Relaxed structures from a DFT study of interstitial Ni in HfO2 (P21/c)

They can include metastable forms and reference structures, such as a clean host or a free molecule. Learned potentials proposed many of the starting structures, and made any amorphous part.

A periodic cell (Hf48NiO96, charge -2), relaxed in HSE06:
145
Lattice="-4.2489 10.3633 -5.2169 4.2489 10.3633 5.2169 11.0918 -5.1816 -5.2374" pbc="T T T"
Hf 7.73 5.379 -8.902
O 6.18 6.536 -7.962
O 6.598 3.882 -7.683
O 6.659 9.046 -7.731
O 3.428 6.242 -7.318
O 8.489 11.252 -7.051
O 8.442 0.874 -7.025
O 8.499 6.064 -7.04
Hf 4.947 5.055 -6.685
Hf 5.088 10.125 -6.733
Hf 7.269 2.395 -6.308
Hf 2.226 7.51 -6.255
Hf 7.33 7.576 -6.329
O 9.009 -1.71 -6.038
O 3.89 3.454 -6.023
O 8.996 3.47 -6.022
O -1.207 8.649 -6.015
O 3.914 8.617 -6.031
O 9.044 8.666 -6.034
O 10.855 -3.932 -5.364
O 0.606 6.433 -5.38
O 5.873 6.447 -5.361
O 10.861 6.443 -5.355
O 5.732 1.243 -5.342
O 10.846 1.249 -5.329
O 5.726 11.622 -5.344
O 10.845 11.63 -5.341
O 0.623 11.675 -5.344
O 6.185 3.923 -5.074
O 6.221 9.104 -5.129
O 1.081 9.215 -5.141
O 3.422 6.144 -4.958
O 8.037 1.721 -4.412
O 8.096 6.902 -4.425
O -2.193 12.072 -4.398
O 8.032 12.069 -4.434
O 2.934 12.166 -4.429
Hf 9.763 -2.384 -4.162
Hf 9.779 2.792 -4.165
Hf 4.578 7.838 -4.184
Hf 4.674 13.192 -4.15
Hf 4.637 2.805 -4.122
Hf -0.389 7.95 -4.128
Hf 9.775 8.001 -4.149
Hf -0.49 13.18 -4.123
Hf 9.733 13.194 -4.115
Hf 6.862 15.792 -3.772
Hf 6.873 0.198 -3.703
Hf 11.981 0.227 -3.722
Hf 6.895 5.396 -3.718
Hf 11.998 5.395 -3.743
Hf 1.884 5.543 -3.701
Hf 6.841 10.552 -3.711
Hf 11.988 10.602 -3.7
Hf 1.748 10.711 -3.72
Ni 2.227 8.225 -3.568
O 3.561 9.648 -3.509
O 8.584 -0.895 -3.413
O 8.607 4.311 -3.436
O -1.647 9.462 -3.39
O 8.577 9.493 -3.427
O 3.478 14.678 -3.43
O 8.543 14.658 -3.397
O 3.455 4.19 -3.298
O 10.437 6.515 -2.758
O 5.278 16.852 -2.76
O 5.309 1.322 -2.733
O 10.413 1.33 -2.727
O 0.065 6.458 -2.677
O 5.305 6.456 -2.724
O 0.177 11.73 -2.714
O 5.305 11.717 -2.735
O 10.397 11.717 -2.734
O 5.785 -1.356 -2.508
O 0.642 3.818 -2.492
O 5.824 3.832 -2.491
O 10.913 3.841 -2.532
O 5.773 9.005 -2.494
O 10.878 9.041 -2.518
O 0.667 9.074 -2.498
O 0.673 14.23 -2.492
O 5.799 14.222 -2.525
O 12.742 6.058 -1.869
O 2.5 0.872 -1.817
O 7.61 0.851 -1.8
O 7.633 6.065 -1.829
O 7.598 11.227 -1.822
O 2.503 11.264 -1.823
O 2.499 16.419 -1.815
O 2.46 5.885 -1.688
Hf 9.345 4.968 -1.565
Hf 4.22 -0.216 -1.535
Hf 4.231 4.917 -1.499
Hf -0.886 4.972 -1.531
Hf -0.902 10.133 -1.525
Hf 4.225 10.156 -1.545
Hf 9.315 10.152 -1.536
Hf 4.232 15.327 -1.536
Hf -0.881 15.353 -1.518
Hf 1.366 7.514 -1.154
Hf 1.32 2.375 -1.095
Hf 6.455 2.386 -1.112
Hf 11.552 2.369 -1.103
Hf 6.434 7.553 -1.103
Hf 11.568 7.562 -1.137
Hf 6.426 12.748 -1.092
Hf 1.328 12.758 -1.072
Hf 1.341 17.923 -1.064
O 3.049 3.414 -0.766
O 8.172 3.472 -0.834
O 13.252 3.482 -0.803
O 8.15 8.648 -0.809
O 3.049 8.665 -0.809
O 3.035 13.845 -0.801
O 9.984 6.449 -0.157
O 4.875 6.446 -0.115
O 4.866 11.618 -0.129
O 0.239 3.917 0.121
O 5.354 3.937 0.117
O 10.468 3.922 0.062
O 0.236 9.101 0.093
O 5.357 9.106 0.112
O 10.468 9.098 0.099
O 0.252 14.303 0.117
O 5.351 14.3 0.093
O 0.224 19.463 0.139
O 12.337 6.858 0.667
O 2.077 6.905 0.794
O 7.184 6.901 0.787
O 7.184 12.05 0.774
O 2.087 12.079 0.787
O 2.087 17.243 0.794
Hf 3.785 7.986 1.077
Hf 8.904 7.987 1.084
Hf 3.811 13.207 1.089
Hf 6.011 5.407 1.522
Hf 6.001 10.576 1.514
O 2.607 4.325 1.813
O 2.614 9.482 1.804
O 7.718 9.479 1.805
O 2.572 14.649 1.817
O 4.441 6.524 2.496
O 4.441 11.683 2.478
O 4.918 9.027 2.732
Hf 3.354 10.146 3.692

A periodic cell (Hf48NiO96, charge +2), relaxed in HSE06:
145
Lattice="-4.2489 10.3633 -5.2169 4.2489 10.3633 5.2169 11.0918 -5.1816 -5.2374" pbc="T T T"
Hf 7.746 5.398 -8.936
O 6.182 6.52 -7.966
O 6.661 3.852 -7.746
O 6.657 9.037 -7.748
O 8.48 0.865 -7.051
O 3.368 6.045 -7.034
O 8.488 6.058 -7.041
O 8.475 11.235 -7.048
Hf 5.096 4.972 -6.769
Hf 5.084 10.152 -6.763
Hf 7.29 2.371 -6.331
Hf 2.194 7.551 -6.313
Hf 7.305 7.565 -6.334
O 9.013 -1.723 -6.031
O 9.011 3.448 -6.046
O 3.931 3.469 -6.026
O -1.207 8.638 -6.022
O 3.914 8.64 -6.041
O 9.028 8.645 -6.043
O 10.847 -3.924 -5.37
O 10.85 1.248 -5.352
O 5.743 6.44 -5.358
O 5.748 11.626 -5.354
O 10.854 11.615 -5.354
O 5.727 1.255 -5.34
O 0.625 6.439 -5.325
O 10.827 6.447 -5.299
O 0.617 11.606 -5.313
O 6.232 9.116 -5.151
O 6.23 3.927 -5.121
O 1.109 9.106 -5.091
O 8.07 12.108 -4.456
O 8.026 1.713 -4.435
O 2.944 6.905 -4.43
O 8.027 6.92 -4.417
O -2.178 12.089 -4.418
O 2.918 12.068 -4.358
Hf 4.675 7.964 -4.181
Hf 9.787 13.187 -4.169
Hf 9.762 -2.369 -4.148
Hf 4.667 2.81 -4.13
Hf 9.719 2.783 -4.149
Hf -0.471 7.98 -4.133
Hf 9.733 8.007 -4.146
Hf -0.461 13.168 -4.137
Hf 4.648 13.164 -4.139
Hf 6.924 10.591 -3.769
Hf 6.861 0.21 -3.692
Hf 11.986 0.213 -3.718
Hf 1.771 5.414 -3.697
Hf 6.872 5.388 -3.713
Hf 1.76 10.532 -3.688
Hf 11.98 10.578 -3.707
Hf 6.873 15.756 -3.698
Hf 11.75 5.393 -3.59
O 8.621 9.538 -3.451
O 8.588 -0.863 -3.427
O 3.477 4.317 -3.41
O 8.601 4.322 -3.415
O -1.621 9.503 -3.407
O 3.52 9.487 -3.409
O 3.481 14.674 -3.413
O 8.597 14.674 -3.441
O 5.34 11.683 -2.767
O 5.295 1.329 -2.715
O 10.424 1.347 -2.744
O 0.187 6.511 -2.715
O 5.306 6.509 -2.735
O 10.323 6.555 -2.676
O 0.247 11.7 -2.687
O 10.417 11.711 -2.743
O 5.299 16.872 -2.713
O 5.883 8.99 -2.569
O 5.775 -1.338 -2.495
O 5.789 3.835 -2.501
O 0.678 3.852 -2.509
O 10.866 3.863 -2.477
O 0.679 9.026 -2.473
O 10.899 9.036 -2.509
O 0.666 14.218 -2.499
O 5.781 14.198 -2.5
O 2.486 0.86 -1.816
O 7.608 0.871 -1.803
O 7.584 6.008 -1.793
O 2.52 6.102 -1.809
O 12.685 6.058 -1.835
O 7.604 11.223 -1.829
O 2.496 16.406 -1.803
Hf 4.456 10.152 -1.654
O 2.541 11.161 -1.673
Hf 4.211 -0.216 -1.525
Hf -0.906 4.95 -1.527
Hf 4.225 4.967 -1.537
Hf 9.282 4.954 -1.475
Hf -0.914 10.142 -1.509
Hf 9.333 10.157 -1.531
Hf -0.909 15.342 -1.529
Hf 4.22 15.332 -1.526
Hf 1.335 2.384 -1.091
Hf 6.419 2.358 -1.075
Hf 11.557 2.381 -1.105
Hf 1.282 7.532 -1.084
Hf 6.472 7.538 -1.098
Hf 11.531 7.582 -1.063
Hf 1.276 12.797 -1.088
Hf 6.486 12.762 -1.096
Hf 1.326 17.922 -1.087
O 13.288 3.477 -0.886
O 8.136 3.437 -0.788
O 3.049 3.464 -0.807
O 8.179 8.625 -0.827
O 3.015 8.757 -0.781
O 3.033 13.801 -0.804
O 4.924 11.623 -0.152
O 9.973 6.429 -0.093
O 4.859 6.458 -0.117
Ni 2.557 10.364 -0.003
O 0.24 3.924 0.101
O 5.352 3.93 0.109
O 10.457 3.919 0.11
O 0.19 9.104 0.145
O 5.379 9.098 0.055
O 10.462 9.106 0.114
O 0.255 14.269 0.11
O 5.355 14.297 0.108
O 0.248 19.484 0.089
O 2.081 6.926 0.798
O 7.177 6.9 0.799
O 12.292 6.905 0.797
O 2.099 11.97 0.774
O 7.195 12.097 0.802
O 2.065 17.262 0.8
Hf 3.838 7.93 1.081
Hf 8.9 7.98 1.09
Hf 3.831 13.195 1.077
Hf 6.023 5.385 1.522
Hf 6.028 10.585 1.502
O 2.573 9.566 1.666
O 2.618 4.321 1.796
O 7.717 9.487 1.797
O 2.593 14.625 1.803
O 4.448 6.509 2.493
O 4.435 11.701 2.466
O 4.867 9.027 2.68
Hf 3.354 10.195 3.681

A periodic cell (Hf48NiO96, charge +2), relaxed in HSE06:
145
Lattice="-4.2489 10.3633 -5.2169 4.2489 10.3633 5.2169 11.0918 -5.1816 -5.2374" pbc="T T T"
Hf 7.737 5.394 -8.936
O 6.175 6.528 -7.962
O 6.657 3.854 -7.748
O 6.617 9.044 -7.695
O 8.436 11.239 -7.053
O 8.488 0.876 -7.042
O 3.359 6.053 -7.021
O 8.475 6.053 -7.049
Hf 5.084 4.97 -6.764
Hf 5.033 10.135 -6.693
Hf 7.305 2.383 -6.335
Hf 2.17 7.539 -6.293
Hf 7.308 7.562 -6.323
O 9.038 8.658 -6.104
O 9.01 -1.734 -6.047
O 3.913 3.458 -6.042
O 9.028 3.464 -6.043
O -1.201 8.646 -6.024
O 3.886 8.618 -6.006
O 10.85 -3.934 -5.353
O 5.743 1.257 -5.359
O 5.748 6.444 -5.355
O 10.854 6.433 -5.354
O 10.847 11.62 -5.371
O 10.826 1.265 -5.299
O 0.617 6.424 -5.314
O 0.61 11.639 -5.335
O 5.724 11.61 -5.31
O 6.232 3.934 -5.152
O 1.102 9.111 -5.108
O 6.208 9.1 -5.107
O 8.07 6.926 -4.457
O 8.027 1.738 -4.418
O 2.918 6.886 -4.359
O -2.168 12.107 -4.421
O 2.928 12.081 -4.419
O 8.043 12.086 -4.421
Hf 4.675 2.781 -4.182
Hf 9.786 8.005 -4.169
Hf 9.719 -2.399 -4.149
Hf 9.733 2.825 -4.147
Hf -0.461 7.986 -4.137
Hf 4.648 7.982 -4.14
Hf -0.411 13.111 -4.137
Hf 4.651 13.161 -4.128
Hf 9.762 13.175 -4.149
Hf 6.924 5.409 -3.77
Hf 6.872 0.206 -3.714
Hf 1.76 5.349 -3.689
Hf 11.98 5.396 -3.708
Hf 1.773 10.566 -3.695
Hf 6.872 10.574 -3.699
Hf 11.994 10.579 -3.72
Hf 6.861 15.754 -3.693
Hf 11.75 0.211 -3.591
O 8.621 4.355 -3.452
O 8.601 -0.86 -3.416
O 3.52 4.305 -3.41
O -1.631 9.502 -3.421
O 3.481 9.491 -3.414
O 8.597 9.491 -3.442
O 3.468 14.668 -3.42
O 8.588 14.681 -3.428
O 5.34 6.5 -2.768
O 5.306 1.327 -2.736
O 10.323 1.373 -2.676
O 0.247 6.518 -2.687
O 10.417 6.528 -2.744
O 0.198 11.69 -2.725
O 5.299 11.69 -2.714
O 10.431 11.701 -2.75
O 5.295 16.874 -2.716
O 5.882 3.808 -2.569
O 5.789 -1.347 -2.501
O 0.679 3.843 -2.474
O 10.899 3.854 -2.509
O 0.666 9.036 -2.5
O 5.781 9.016 -2.501
O 10.91 9.034 -2.53
O 0.618 14.208 -2.538
O 5.774 14.206 -2.496
O 7.584 0.826 -1.794
O 2.52 0.92 -1.81
O 7.604 6.041 -1.83
O 12.729 6.046 -1.835
O 2.496 11.224 -1.804
O 7.617 11.226 -1.818
O 2.486 16.405 -1.817
Hf 4.456 4.97 -1.655
O 2.541 5.979 -1.674
Hf 9.344 10.153 -1.553
Hf 4.225 -0.215 -1.538
Hf -0.914 4.96 -1.51
Hf 9.333 4.975 -1.532
Hf -0.909 10.159 -1.53
Hf 4.219 10.15 -1.526
Hf 4.211 15.328 -1.526
Hf -0.895 15.376 -1.536
Hf 1.282 2.35 -1.085
Hf 6.472 2.356 -1.099
Hf 11.53 2.399 -1.063
Hf 1.275 7.615 -1.089
Hf 6.486 7.58 -1.096
Hf 11.539 7.553 -1.114
Hf 1.326 12.74 -1.088
Hf 6.443 12.732 -1.097
Hf 1.335 17.928 -1.092
O 8.178 3.443 -0.828
O 13.261 3.459 -0.815
O 3.015 3.575 -0.782
O 3.032 8.619 -0.805
O 8.179 8.651 -0.809
O 3.042 13.819 -0.806
O 4.923 6.44 -0.152
O 9.975 6.436 -0.124
O 4.874 11.62 -0.109
Ni 2.556 5.181 -0.004
O 0.19 3.922 0.144
O 5.379 3.916 0.054
O 10.462 3.924 0.113
O 0.254 9.087 0.109
O 5.355 9.114 0.107
O 10.479 9.108 0.095
O 0.247 14.302 0.089
O 5.358 14.287 0.125
O 0.24 19.469 0.1
O 2.099 6.787 0.773
O 7.195 6.914 0.801
O 12.275 6.893 0.781
O 2.065 12.08 0.799
O 7.193 12.086 0.786
O 2.071 17.27 0.798
Hf 3.831 8.013 1.076
Hf 8.915 7.992 1.086
Hf 3.778 13.161 1.083
Hf 6.028 5.403 1.502
Hf 6.02 10.595 1.519
O 2.573 4.384 1.665
O 2.593 9.443 1.802
O 7.725 9.498 1.806
O 2.628 14.684 1.809
O 4.435 6.519 2.465
O 4.436 11.692 2.501
O 4.927 9.033 2.707
Hf 3.343 10.131 3.689

A periodic cell (Hf48NiO96, charge +1, net moment 1 μB), relaxed in HSE06:
145
Lattice="-4.2489 10.3633 -5.2169 4.2489 10.3633 5.2169 11.0918 -5.1816 -5.2374" pbc="T T T"
Hf 7.744 5.398 -8.934
O 6.177 6.518 -7.962
O 6.657 3.851 -7.742
O 6.656 9.032 -7.746
O 8.478 0.868 -7.044
O 3.363 6.042 -7.029
O 8.484 6.053 -7.041
O 8.478 11.236 -7.047
Hf 5.092 4.971 -6.764
Hf 5.085 10.149 -6.765
Hf 7.294 2.373 -6.327
Hf 2.19 7.554 -6.312
Hf 7.307 7.562 -6.331
O 3.917 8.631 -6.05
O 9.019 -1.723 -6.038
O 3.928 3.464 -6.029
O 9.01 3.453 -6.045
O -1.205 8.641 -6.025
O 9.025 8.647 -6.044
O 10.848 -3.924 -5.363
O 10.85 1.249 -5.351
O 5.742 6.438 -5.354
O 5.747 11.623 -5.357
O 10.853 11.622 -5.355
O 5.73 1.254 -5.342
O 0.621 6.439 -5.329
O 10.823 6.443 -5.312
O 0.619 11.61 -5.321
O 6.227 3.928 -5.121
O 1.109 9.105 -5.101
O 6.229 9.113 -5.148
O 8.029 1.717 -4.434
O 2.937 6.904 -4.425
O 8.032 6.919 -4.421
O -2.179 12.086 -4.418
O 2.929 12.075 -4.405
O 8.063 12.098 -4.446
Hf 9.767 -2.372 -4.151
Hf 4.668 7.967 -4.176
Hf 9.78 13.182 -4.16
Hf 4.663 2.808 -4.136
Hf 9.732 2.789 -4.15
Hf -0.465 7.986 -4.134
Hf 9.749 8.002 -4.15
Hf -0.463 13.166 -4.135
Hf 4.649 13.167 -4.144
Hf 6.912 10.584 -3.755
Hf 6.865 0.211 -3.699
Hf 11.987 0.216 -3.721
Hf 1.765 5.402 -3.701
Hf 6.872 5.392 -3.711
Hf 1.764 10.561 -3.696
Hf 11.984 10.582 -3.711
Hf 6.872 15.759 -3.698
Hf 11.81 5.392 -3.601
O 8.593 -0.86 -3.434
O 3.479 4.314 -3.419
O 8.597 4.321 -3.42
O -1.625 9.5 -3.408
O 3.517 9.497 -3.442
O 8.616 9.524 -3.446
O 3.479 14.672 -3.416
O 8.594 14.675 -3.433
O 5.339 11.687 -2.766
O 5.299 1.331 -2.721
O 10.424 1.342 -2.744
O 0.192 6.518 -2.719
O 5.301 6.509 -2.735
O 10.342 6.55 -2.686
O 0.218 11.699 -2.697
O 10.417 11.706 -2.741
O 5.3 16.876 -2.717
O 5.863 8.995 -2.561
O 5.779 -1.337 -2.501
O 0.673 3.845 -2.507
O 5.788 3.839 -2.505
O 10.866 3.858 -2.481
O 0.683 9.033 -2.48
O 10.904 9.036 -2.511
O 0.67 14.213 -2.497
O 5.781 14.202 -2.502
O 2.49 0.863 -1.817
O 7.612 0.869 -1.813
O 7.589 6.021 -1.801
O 12.689 6.048 -1.804
O 2.501 6.055 -1.808
O 2.553 11.232 -1.791
O 7.609 11.223 -1.827
O 2.496 16.408 -1.806
Hf 4.396 10.152 -1.646
Hf 4.213 -0.216 -1.529
Hf -0.9 4.961 -1.525
Hf 4.221 4.963 -1.535
Hf 9.293 4.961 -1.491
Hf -0.904 10.143 -1.51
Hf 9.333 10.153 -1.535
Hf -0.901 15.339 -1.528
Hf 4.219 15.329 -1.525
Hf 1.329 2.378 -1.092
Hf 6.426 2.363 -1.087
Hf 11.556 2.378 -1.103
Hf 1.31 7.54 -1.091
Hf 6.457 7.543 -1.096
Hf 11.537 7.578 -1.071
Hf 1.295 12.772 -1.083
Hf 6.473 12.756 -1.096
Hf 1.328 17.923 -1.091
O 8.142 3.447 -0.801
O 3.049 3.455 -0.809
O 13.277 3.47 -0.841
O 3.068 8.647 -0.845
O 8.174 8.626 -0.826
O 3.036 13.812 -0.803
O 4.869 6.441 -0.116
O 9.976 6.432 -0.098
O 4.917 11.629 -0.149
Ni 2.557 10.363 -0.005
O 0.243 3.924 0.103
O 5.352 3.923 0.109
O 10.458 3.922 0.11
O 0.196 9.097 0.14
O 5.383 9.102 0.065
O 10.464 9.106 0.108
O 0.245 14.285 0.107
O 5.355 14.295 0.105
O 0.246 19.48 0.096
O 2.078 6.914 0.794
O 7.181 6.898 0.798
O 12.289 6.913 0.804
O 2.046 12.08 0.836
O 7.195 12.092 0.798
O 2.065 17.272 0.8
Hf 3.819 7.954 1.074
Hf 8.898 7.982 1.084
Hf 3.803 13.187 1.082
Hf 6.015 5.388 1.519
Hf 6.018 10.583 1.501
O 2.618 4.318 1.797
O 2.561 9.494 1.782
O 7.722 9.491 1.794
O 2.613 14.671 1.799
O 4.444 6.514 2.488
O 4.431 11.694 2.471
O 4.896 9.028 2.688
Hf 3.349 10.166 3.687

A periodic cell (Hf48NiO96), relaxed in HSE06:
145
Lattice="-4.2489 10.3633 -5.2169 4.2489 10.3633 5.2169 11.0918 -5.1816 -5.2374" pbc="T T T"
Hf 7.741 5.404 -8.927
O 6.17 6.513 -7.947
O 6.665 3.841 -7.729
O 6.688 9.017 -7.737
O 8.483 0.865 -7.039
O 3.372 5.994 -7.04
O 8.475 6.037 -7.025
O 8.479 11.235 -7.029
Hf 5.108 4.95 -6.753
Hf 5.179 10.143 -6.774
Hf 7.315 2.373 -6.32
Hf 2.193 7.455 -6.345
Hf 7.316 7.544 -6.308
O 3.99 8.544 -6.1
O 9.026 -1.723 -6.04
O 3.925 3.452 -6.031
O 9.031 3.458 -6.035
O 9.033 8.635 -6.035
O -1.175 8.653 -6.017
Ni 2.598 10.031 -6.033
O 10.86 1.267 -5.356
O 10.847 -3.921 -5.347
O 5.751 1.253 -5.346
O 0.623 6.433 -5.337
O 5.746 6.423 -5.333
O 10.85 6.436 -5.326
O 5.751 11.62 -5.336
O 10.872 11.626 -5.346
O 0.48 11.695 -5.275
O 6.232 3.916 -5.111
O 1.163 9.129 -5.131
O 6.232 9.105 -5.112
O 8.063 1.708 -4.437
O 2.938 6.894 -4.438
O 8.048 6.898 -4.416
O -2.217 12.124 -4.382
O 8.059 12.086 -4.424
O 2.871 12.214 -4.31
Hf 9.768 -2.378 -4.151
Hf 9.775 2.807 -4.151
Hf 9.781 13.166 -4.151
Hf 4.657 2.811 -4.136
Hf -0.458 8.001 -4.141
Hf 4.661 7.976 -4.132
Hf 9.769 7.984 -4.14
Hf -0.472 13.183 -4.108
Hf 4.648 13.182 -4.13
Hf 6.88 0.216 -3.739
Hf 12.005 0.225 -3.724
Hf 1.759 5.394 -3.691
Hf 6.873 5.387 -3.694
Hf 11.988 5.399 -3.702
Hf 1.759 10.624 -3.663
Hf 6.877 10.584 -3.701
Hf 11.997 10.58 -3.712
Hf 6.883 15.739 -3.721
O 8.605 -0.86 -3.423
O 3.475 4.31 -3.413
O 8.591 4.302 -3.42
O -1.626 9.508 -3.413
O 3.483 9.491 -3.414
O 8.596 9.496 -3.426
O 3.496 14.716 -3.417
O 8.61 14.669 -3.434
O 5.324 1.328 -2.749
O 10.44 1.328 -2.742
O 0.194 6.525 -2.729
O 5.306 6.517 -2.729
O 10.419 6.515 -2.726
O 0.176 11.721 -2.674
O 5.306 11.693 -2.727
O 10.427 11.695 -2.738
O 5.313 16.841 -2.735
O 5.784 -1.407 -2.558
O 5.774 3.835 -2.49
O 10.901 3.842 -2.512
O 0.676 3.852 -2.496
O 0.675 9.038 -2.506
O 5.795 9.026 -2.505
O 10.908 9.027 -2.516
O 0.679 14.225 -2.484
O 5.792 14.196 -2.508
O 2.512 0.895 -1.807
O 7.722 0.958 -1.838
O 7.61 6.046 -1.808
O 12.728 6.044 -1.812
O 2.506 6.067 -1.817
O 2.505 11.231 -1.776
O 7.619 11.232 -1.814
O 2.504 16.419 -1.793
Hf 4.252 -0.18 -1.536
Hf -0.889 4.969 -1.521
Hf 4.219 4.967 -1.519
Hf 9.322 4.952 -1.529
Hf 9.339 10.147 -1.543
Hf -0.888 10.153 -1.515
Hf 4.228 10.15 -1.524
Hf -0.891 15.339 -1.513
Hf 4.213 15.318 -1.53
Hf 1.332 2.385 -1.077
Hf 11.567 2.383 -1.095
Hf 1.333 7.568 -1.093
Hf 6.441 7.56 -1.091
Hf 11.554 7.554 -1.101
Hf 1.321 12.745 -1.069
Hf 6.447 12.738 -1.09
Hf 1.346 17.936 -1.084
Hf 6.398 2.352 -1.031
O 3.019 3.499 -0.784
O 8.147 3.461 -0.792
O 13.286 3.459 -0.822
O 3.052 8.647 -0.805
O 8.166 8.639 -0.817
O 3.049 13.816 -0.805
O 4.873 6.45 -0.117
O 9.987 6.434 -0.124
O 4.881 11.623 -0.111
O 0.233 3.939 0.113
O 5.34 3.948 0.117
O 10.476 3.924 0.095
O 0.246 9.112 0.115
O 5.362 9.114 0.108
O 10.479 9.113 0.084
O 0.243 14.292 0.121
O 5.362 14.288 0.108
O 0.253 19.478 0.114
O 2.075 6.916 0.8
O 7.174 6.915 0.805
O 12.293 6.906 0.797
O 2.066 12.095 0.821
O 7.192 12.087 0.797
O 2.08 17.286 0.819
Hf 3.796 7.996 1.084
Hf 8.9 7.978 1.067
Hf 3.794 13.167 1.087
Hf 6.005 5.404 1.526
Hf 6.021 10.584 1.527
O 2.618 4.348 1.819
O 2.62 9.5 1.807
O 7.737 9.503 1.798
O 2.624 14.684 1.8
O 4.447 6.53 2.501
O 4.444 11.702 2.499
O 4.935 9.038 2.722
Hf 3.364 10.154 3.695

A periodic cell (Hf48NiO96), relaxed in HSE06:
145
Lattice="-4.2489 10.3633 -5.2169 4.2489 10.3633 5.2169 11.0918 -5.1816 -5.2374" pbc="T T T"
Hf 7.752 5.379 -8.933
O 6.189 6.506 -7.957
O 6.656 3.841 -7.73
O 6.648 9.023 -7.73
O 8.436 0.833 -7.011
O 8.492 6.028 -7.03
O 3.379 6.062 -7.045
O 8.473 11.221 -7.027
Hf 5.091 4.965 -6.759
Hf 5.08 10.152 -6.755
Hf 7.299 2.369 -6.314
Hf 2.194 7.555 -6.348
Hf 7.328 7.553 -6.334
O 9.04 8.63 -6.052
O 9.012 -1.752 -6.024
O 9.027 3.445 -6.042
O 3.904 3.471 -6.027
O -1.198 8.633 -6.028
O 3.919 8.631 -6.032
O 0.638 6.444 -5.358
O 5.758 6.448 -5.353
O 10.848 6.429 -5.357
O 10.852 -3.938 -5.348
O 10.83 1.232 -5.303
O 5.731 1.258 -5.342
O 5.734 11.623 -5.335
O 10.849 11.617 -5.349
O 0.626 11.658 -5.346
O 1.098 9.179 -5.167
O 6.213 3.933 -5.121
O 6.253 9.119 -5.132
O 8.035 1.733 -4.414
O 3.036 6.814 -4.447
O 8.044 6.913 -4.428
O -2.184 12.081 -4.403
O 2.933 12.144 -4.433
O 8.044 12.094 -4.426
Hf 4.742 7.993 -4.168
Hf 9.771 13.166 -4.151
Hf 9.763 -2.387 -4.146
Hf 4.636 2.821 -4.139
Hf 9.765 2.799 -4.147
Hf -0.434 7.951 -4.146
Hf 9.766 7.988 -4.149
Hf -0.473 13.18 -4.14
Hf 4.67 13.186 -4.145
Hf 6.868 0.216 -3.711
Hf 11.976 0.207 -3.701
Hf 6.88 5.395 -3.708
Hf 11.986 5.389 -3.722
Hf 6.878 10.594 -3.701
Hf 11.985 10.571 -3.706
Hf 1.756 10.681 -3.739
Hf 6.877 15.758 -3.71
Hf 1.711 5.42 -3.64
O 3.553 9.593 -3.495
O 8.592 -0.867 -3.427
O 3.46 4.31 -3.401
O 8.596 4.32 -3.437
Ni 2.161 8.105 -3.426
O -1.612 9.481 -3.41
O 8.591 9.501 -3.434
O 3.488 14.685 -3.425
O 8.596 14.673 -3.423
O 5.302 1.338 -2.736
O 10.412 1.333 -2.719
O 0.042 6.441 -2.666
O 5.312 6.518 -2.73
O 10.42 6.51 -2.748
O 0.186 11.703 -2.73
O 5.307 11.714 -2.724
O 10.41 11.698 -2.74
O 5.314 16.882 -2.738
O 5.793 -1.341 -2.525
O 0.652 3.824 -2.492
O 10.902 3.841 -2.52
O 5.79 3.851 -2.517
O 0.727 9.007 -2.524
O 5.794 9.032 -2.506
O 10.886 9.018 -2.514
O 0.676 14.211 -2.503
O 5.793 14.218 -2.503
O 2.487 0.857 -1.805
O 7.605 0.864 -1.809
O 12.723 6.042 -1.829
O 7.619 6.052 -1.82
O 2.5 11.241 -1.831
O 7.612 11.241 -1.813
O 2.506 16.413 -1.814
O 2.433 5.922 -1.702
Hf 4.214 -0.207 -1.543
Hf -0.915 4.952 -1.5
Hf 4.211 4.954 -1.523
Hf 9.34 4.972 -1.547
Hf -0.891 10.13 -1.533
Hf 4.223 10.16 -1.525
Hf 9.333 10.15 -1.539
Hf -0.888 15.334 -1.525
Hf 4.218 15.325 -1.528
Hf 1.319 2.369 -1.085
Hf 6.445 2.397 -1.116
Hf 11.555 2.373 -1.102
Hf 1.321 7.511 -1.056
Hf 6.438 7.554 -1.095
Hf 11.55 7.55 -1.105
Hf 1.321 12.741 -1.083
Hf 6.436 12.748 -1.086
Hf 1.334 17.917 -1.083
O 3.059 3.42 -0.81
O 8.173 3.466 -0.829
O 13.276 3.455 -0.824
O 3.045 8.645 -0.808
O 8.157 8.643 -0.819
O 3.037 13.827 -0.806
O 4.868 6.444 -0.121
O 9.984 6.437 -0.13
O 4.868 11.619 -0.122
O 0.239 3.909 0.121
O 5.355 3.94 0.098
O 10.478 3.929 0.095
O 0.238 9.096 0.1
O 5.357 9.111 0.102
O 10.467 9.109 0.092
O 0.241 14.286 0.112
O 5.336 14.301 0.118
O 0.248 19.462 0.114
O 2.066 6.905 0.832
O 7.181 6.905 0.791
O 12.292 6.894 0.791
O 2.069 12.069 0.789
O 7.173 12.088 0.799
O 2.075 17.24 0.798
Hf 3.79 7.987 1.083
Hf 8.901 7.989 1.065
Hf 3.78 13.17 1.088
Hf 6.01 5.399 1.516
Hf 6.003 10.576 1.517
O 2.612 4.319 1.8
O 2.614 9.492 1.801
O 7.728 9.495 1.792
O 2.58 14.637 1.825
O 4.444 6.513 2.495
O 4.435 11.687 2.49
O 4.922 9.023 2.715
Hf 3.354 10.144 3.69
